Calculated properties

a single Pt adatom on the Pt(110) surface was studied in transition-state theory on RPBE with PBEsol's prefactor (remark: the same calculation in r2SCAN+rVV10 missed its lab check on barriers), where its adatom hop rate per path along the easy diffusion direction at 25 °C equals 0.00050 s⁻¹, its adatom hop rate per path along the easy diffusion direction at 100 °C equals 0.70 s⁻¹, its adatom hop rate per path along the easy diffusion direction at 250 °C equals 2700 s⁻¹ and its adatom hop rate per path along the easy diffusion direction at 400 °C equals 260000 s⁻¹.
(cyclopentadienyl)tris(dimethylamido)hafnium adsorbed on a full inhibitor layer of benzenethiol (bound by PhSH → C6H5* + S* + ½ H2; 1.9 per nm²), less one molecule per cell, on bare Ru(0001) (1.57 nm² cell) was studied in optB88-vdW//r²SCAN+rVV10 (remark: not checked against measurements), where its E_ads of the molecule (negative = bound) equals -1.81 eV.
An In atom (neighbours O at 2.04, 2.09, 2.14 and 2.17 Å; nearest metal Zn at 3.25 Å; 2.22 Å from the defect) at an O vacancy (charge +2; the missing O was bonded to 2 In and 1 Ga; nearest metals In at 2.2 Å, Ga at 2.7 Å, Zn at 2.7 Å, In at 2.7 Å and Zn at 3.0 Å) in amorphous 2:1:1 indium-gallium-zinc oxide was studied in HSE06 ΔSCF on r²SCAN geometries (remark: not checked against measurements; a learned potential made the glass; without the cell's charged background, about 0.2 eV higher per unit of positive charge), where its In 3d binding energy relative to the average for indium in the defect-free film equals 0.92 eV.
A surface Co atom (bonded to 9 Co, and to 2 C of the adsorbate; 0.1 Å above the adsorbate-free surface's top heavy atom; one of 2 alike) beside intact adsorbed pyrrole on clean Co(0001) surface (at a coverage of 1.19/nm²) was studied in RPBE ΔSCF on r²SCAN+rVV10 geometries (remark: its lab check passed, but had no case like this; about the mean of a spin-split line), where its Co 2p3/2 binding energy shift relative to the substrate peak equals -0.05 eV.
an adlayer of dmap on Ni-terminated δ-Ni2Si(100) (axes b < a < c) (1.05 nm² cell, dmap: 1-dimethylamino-2-propoxide) was studied in RPBE//rev-vdW-DF2 (remark: not checked against measurements), where its adlayer formation energy per adsorbate at 1.0 nm⁻², from CH₄(g), H₂O(g), NH₃(g) and H₂(g) equals 5.15 eV, its adlayer formation energy per adsorbate at 1.9 nm⁻², from CH₄(g), H₂O(g), NH₃(g) and H₂(g) equals 5.63 eV, its adlayer formation energy per adsorbate at 2.9 nm⁻², from CH₄(g), H₂O(g), NH₃(g) and H₂(g) equals 6.00 eV and its adlayer formation energy per adsorbate at 3.8 nm⁻², from CH₄(g), H₂O(g), NH₃(g) and H₂(g) equals 6.40 eV.
A K interstitial (Kᵢ) in ordered Ge₀.₂₅Si₀.₇₅ (P4̄m2) (ordered alloy, under the most favorable growth conditions for the defect, Δμ_K = -0.58 eV relative to the elemental phase) was studied in r²SCAN with HSE06 band edges + a hydrogenic model with r²SCAN's band mass (remark: a lower state may be missing; not checked against measurements), where its formation energy E_f of the defect with charge 0 for a Fermi level at the top of the valence band equals 4.87 eV.
Within rev-vdW-DF2//r²SCAN+rVV10, MoCl5 adsorbed on a full inhibitor layer of butanethiol (bound by BuSH → C4H9S* + ½ H2; 5.9 per nm²) on bare Mo(110) (1.54 nm² cell) (remark: not checked against measurements; it binds more strongly between the inhibitors; the adsorbed precursor is ionized, so this holds only at about one per cell) is found to have an E_ads of the molecule (negative = bound) of -1.33 eV.
An In atom (bonded to 6 O at 2.13 to 2.22 Å) in amorphous 4:1:1 indium-gallium-zinc oxide (non-defective cell, melt-quench realization 2) was studied in HSE06 on r²SCAN geometries (remark: such values missed their lab check, which had only other elements; a learned potential made the glass), where its ¹¹⁵In quadrupolar coupling constant C_Q equals 122 MHz.